DFT results

At the RPBE+SOC level, a two-dimensional crystal of Mo₂WS₆ (+3.6% biaxial strain in its plane) shows an ionization potential of 5.59 eV.